Calculated properties

C$_{14}$H$_{16}$FeN$_2$O$_6$ in P2$_1$/c, monoclinic; r2SCAN+rVV10; magnetic moment per atom: 0.1 μB per atom